Computed values

DFT (r2SCAN) run on Cu in Fm-3m, Ta-B pair (Ta on Cu's site and interstitial B), 108-site supercell, 4.14 Å apart, sharing 1 host neighbour, B beside 6 Cu (remark: not checked against measurements; the lone B has another site of nearly the same energy) finished: binding energy (positive for attraction) = -0.015 eV